First-principles data

alpha-Sr2VO4 by DFT (PBE) → density of states within about 0.2 eV of the Fermi level 0.335 states/eV per atom, spin polarisation near the Fermi level 83.21 %, largest spin moment on one atom 0.774 μB
orthorhombic TaW2Mo(010) [Cmm2], film thickness 4.5 Å by DFT (PBEsol) → density of states within about 0.2 eV of the Fermi level 1.024 states/eV per atom
rhombohedral Sb [R-3m], (0001) surface, 11.1 Å film by PBE+D4 → density of states within about 0.2 eV of the Fermi level 0.073 states/eV per atom
B19 WIr [Pmma], (100) surface, 8.9 Å film by r2SCAN meta-GGA → density of states within about 0.2 eV of the Fermi level 0.743 states/eV per atom